MnPt (space group P4/mmm) / r2SCAN+rVV10 / lattice parameter along the a axis: 2.820 Å / c: 3.647 Å [measured: a = 2.83, c = 3.665 Å (L1_0, primitive tetragonal cell)]
chalcopyrite FeCuS2 / PBE / lattice parameter along the a axis: 5.266 Å / c: 10.375 Å [measured: a = 5.286, c = 10.41 Å (chalcopyrite)]